Y3Ni2Si2 [Immm], (100) surface, 4.0 Å film; DFT (PBEsol); work function: 3.6 eV